We ran rev-vdW-DF2 on trigonal As$_2$Ge$_2$Te$_5$ (space group P-3m1) and found that its mean atomic volume is 28 Å³/atom.
When EuRu2P2 (space group I4/mmm, No. 139) is calculated with DFT (r2SCAN), the magnetization M is 1.4 μ_B/atom.